{"formula": "Mg2Mn3O8", "sg": "#186", "xc": "hybrid DFT (HSE06)", "E_f [eV atom⁻¹]": -2.04}
{"formula": "Ti2LiSb3", "sg": "#115", "xc": "LAK", "E_f [eV atom⁻¹]": -0.29}
{"formula": "ZrNbGa2Sb2", "sg": "#99", "xc": "PET-OMat-S (machine-learned potential)", "E_f [eV atom⁻¹]": -0.34}
{"formula": "BeMn3Se4", "sg": "#8", "xc": "hybrid DFT (HSE06)", "E_f [eV atom⁻¹]": -0.96}
{"formula": "HfTaF6", "sg": "#225", "xc": "DFT (LDA)", "remark": "doubtful: a missing or small moment may come from starting with too little spin, or none", "E_f [eV atom⁻¹]": -3.10}
{"formula": "HfZr2VN4", "sg": "#187", "xc": "DFT (LDA)", "remark": "doubtful: it includes the strain energy of another functional's geometry", "E_f [eV atom⁻¹]": -2.10}
{"formula": "sodium tetrachloromercurate", "sg": "#65", "xc": "AM05", "remark": "doubtful: it includes the strain energy of another functional's geometry", "E_f [eV atom⁻¹]": -1.25}
{"formula": "PbAl2O4", "sg": "P6322", "xc": "DFT (r2SCAN)", "E_f [eV atom⁻¹]": -2.64}
{"formula": "YPt6B2", "sg": "P6/mmm", "xc": "DFT-PBEsol", "E_f [eV atom⁻¹]": -0.68}
{"formula": "NiGaSb", "sg": "#166", "xc": "DFT (r2SCAN)", "E_f [eV atom⁻¹]": -0.19}
{"formula": "ScZrNi4Al2", "sg": "P-6m2", "xc": "hybrid DFT (HSE06)", "E_f [eV atom⁻¹]": -0.64}
{"formula": "In2As", "sg": "#194", "xc": "DFT (LDA)", "remark": "doubtful: it includes the strain energy of another functional's geometry", "E_f [eV atom⁻¹]": 0.04}